Within r2SCAN+U shifted to the HSE06 gap, MgNi2TeO6 (#14) is found to have a refractive index nb at 589 nm of 1.97, a n (λ = 589 nm, E nearly ⊥ ab) of 2.00 and an index of refraction at 6° to the a-axis for a wavelength of 589 nm of 2.02.
BiMn(BO3)2 (#2) was studied in r2SCAN+U shifted to the HSE06 gap, where its n(589 nm) at 63° from the b axis equals 2.00, its refractive index (589 nm, 30° from c) equals 2.19 and its n(589 nm) at 27° from the b axis equals 2.27.